Computed values

GGA-PBEsol gives H₄LiNa₃Se₄ [P2, No. 3] a bulk modulus K of 13 GPa.